Computed values

LaPrZr2O7 (space group #74)
functional: DFT-r2SCAN
effective hole mass parallel to b: 1.6 m_e
mh* (∥ c): 1.9 m_e
effective mass of holes in the a direction: 1.9 m_e

SrFe3(P2O7)2 (space group #14)
functional: r2SCAN+U
elastic stiffness constant C11: 150 GPa
elastic stiffness constant C12: 57.7 GPa
elastic stiffness constant C13: 73.9 GPa
elastic stiffness constant C22: 137 GPa
elastic stiffness constant C23: 72.1 GPa
elastic stiffness constant C33: 187 GPa

Sc4PtAg2In (space group #166)
functional: DFT-r2SCAN
ε1 at 633 nm: 0.46
optical dielectric constant (imaginary part, 633 nm): 12

K2Tl3Br5 (space group #12)
functional: r2SCAN+rVV10
electric field gradient (EFG) Vzz at potassium nuclei: -0.178 ×10²¹ V/m²
ηQ(K): 0.68
size of the K NMR quadrupolar coupling CQ: 0.260 MHz
highest nuclear quadrupole resonance frequency of potassium: 0.140 MHz

Pd9AgBi2 (space group #123)
functional: DFT-r2SCAN
ratio of absorption cross-section to particle volume for a small sphere suspended in water at wavelengths of 400 to 700 nm: 14 μm²/μm³
ratio of absorption cross-section to particle volume for a small sphere suspended in water at wavelengths of 700 to 1350 nm: 3.0 μm²/μm³

NpO2(IO3)2 (space group P21/c)
functional: r2SCAN+rVV10 shifted to the HSE06 gap
index of refraction at 589 nm for light polarized 56° from the c-axis: 1.90
refractive index nb at 589 nm: 2.08
refractive index for 589 nm light polarised at an angle of 28° to the a-axis: 2.08

CdTiGeO5 (space group #15)
functional: DFT-r2SCAN
number of 4d electrons per cadmium atom in filled states: 10
normalized first moment of the occupied Cd 4d projected density of states about the VBM: -6.31 eV
number of 3d electrons per titanium atom in filled states: 1.9
normalized first moment of the occupied Ti 3d projected density of states about the VBM: -3.03 eV
number of 4s electrons per germanium atom in filled states: 0.5
normalized first moment of the occupied Ge 4s projected density of states about the VBM: -6.89 eV

Er(IO3)3·2H2O (space group #2)
functional: r2SCAN+rVV10
remark: 4f levels left out
energy above hull (E_hull): 0.0 meV/atom
D_calc: 5.23 g/cc
ΔEf with SOC: -1.116 eV per atom